{"compound": "Hf(NH2)F4(ads) → HfF4(ads) + NH2(ads) on mixed-terminated (Hf/N) HfN(100)", "method": "optB88-vdW//rev-vdW-DF2", "remark": "this method puts whole depositions too far uphill", "reaction energy (each species adsorbed separately) [eV]": 1.01}
{"compound": "elementary step Mo(NH3)P(PF3)2* → MoP(PF3)2* + NH3* on the Mo/N termination of β-Mo2N(001)", "method": "RPBE//rev-vdW-DF2", "remark": "this method puts whole depositions too far uphill; the program warned about an electronic state", "reaction energy (each species adsorbed separately) [eV]": 0.22}